compound, symmetry, case, theory, result
G-phase Sc6Co16Si7 (100) surface, -, -, the study of adsorption in BEEF-vdW (on RPBE's structures), BEEF-vdW ensemble uncertainty in the O adsorption energy 0.55 eV; BEEF-vdW ensemble uncertainty in the N adsorption energy 0.46 eV; BEEF-vdW ensemble uncertainty in the adsorption energy difference between N and O 0.27 eV
Ti3N2 (11-23) surface, R-3c, -, the study of adsorption in BEEF-vdW (on RPBE's structures), BEEF-vdW ensemble uncertainty in the O adsorption energy 0.31 eV
CaScSb (001) surface, P4/nmm, slab: large, the study of adsorption in BEEF-vdW (on RPBE's structures), BEEF-vdW ensemble uncertainty in the O adsorption energy 0.58 eV
ScHf2Sb, Cmcm, (010) surface, the study of adsorption in BEEF-vdW (on RPBE's structures), BEEF-vdW ensemble uncertainty in the O adsorption energy 0.37 eV